The etch step (*O)2SiF2 + HCl(g) + H2O(g) → (*O)SiClF2 + *OH + H2O(g) (HCl breaking the Si-O back bond, with H2O as the proton's relay) on SiO$_2$(0001) (α-quartz, 9.7 geminal SiOH/nm²) (1.44 nm² cell) was studied in transition-state theory on r²SCAN+rVV10 (remark: this method missed its lab check on barriers; a higher saddle may lie on the way; a proton is already shared or passed in the adsorbed state; the products lie above the transition state; the saddle covers only a later part of the step), where its log10 of the forward rate constant (s⁻¹) at 25 °C, starting from the adsorbed reactant equals -16.7, its log10 of the forward rate constant (s⁻¹) at 250 °C, starting from the adsorbed reactant equals -4.4 and its log10 of the forward rate constant (s⁻¹) at 600 °C, starting from the adsorbed reactant equals 2.3.